First-principles data

crystal & case & method & remark & length of the new Cl-Ti bond in the product [Å] & length of the new C-O bond in the product [Å] \\
\hline
bare rutile TiO2(110) & ligand transfer O* + COCl2 → O-COCl* + Cl*, which hands Cl to a top Ti atom (originally bonded to 5 O), 1.15 nm² cell & r²SCAN+rVV10 & sensitive to the slab's thickness & 2.22 & 1.28 \\